Calculated properties

## Sc2Ti2Se7 (C2/m)
DFT-PBEsol results
ΔH_f: -1.2 eV per atom

## AlGdO3 (P3m1, trigonal)
SevenNet-0+D3(BJ) (machine-learned potential) results
ΔH_f: -3.0 eV per atom
experiment: AlGdO3 (perovskite, Pnma): formation enthalpy -1785 kJ/mol (298 K)

## Mo3WSTe7 (P3m1, trigonal)
DFT-PBE results
remark: doubtful: it includes the strain energy of another functional's geometry
ΔH_f: -0.2 eV per atom

## TiW4 (I4/m, tetragonal)
PET-OMAD-S (machine-learned potential) results
ΔH_f: -0.1 eV per atom

## Cd3Se2Te (P3m1)
PET-OMat-S (machine-learned potential) results
ΔH_f: -0.6 eV per atom

## Al2AgCo (P4/mmm, tetragonal)
DFT-PBE results
ΔH_f: -0.3 eV per atom

## LaBi2FeO6 (R3)
DFT-PBEsol results
ΔH_f: -1.7 eV per atom

## Nb2HfPb3O9 (Cmmm, orthorhombic)
SCAN results
remark: doubtful: it includes the strain energy of another functional's geometry
ΔH_f: -2.3 eV per atom

## GeSiC (P3m1, trigonal)
DFT-PBEsol results
ΔH_f: 0.4 eV per atom

## ReWSe2Te2 (P3m1, trigonal)
DFT (LDA) results
remark: doubtful: it includes the strain energy of another functional's geometry
ΔH_f: -0.1 eV per atom

## HfSnSi2O8 (I-4m2)
SevenNet-l3i5 (machine-learned potential) results
ΔH_f: -2.6 eV per atom

## Au2CuInBi (P3m1)
PET-OMAD-S (machine-learned potential) results
ΔH_f: 0.0 eV per atom

## Tl2BrCl (P4/mmm, tetragonal)
r²SCAN+rVV10 results
remark: doubtful: it includes the strain energy of another functional's geometry
ΔH_f: -1.1 eV per atom

## 2H-TaSe2
PET-MAD-S 1.6 (machine-learned potential) results
remark: doubtful: it includes the strain energy of another functional's geometry
ΔH_f: -0.9 eV per atom

## TaZrF6 (I4/mmm, tetragonal)
DFT-PBE results
ΔH_f: -3.0 eV per atom

## Pb3SSe2 (P-3m1, trigonal)
DFT-PBE results
remark: doubtful: it includes the strain energy of another functional's geometry
ΔH_f: -0.5 eV per atom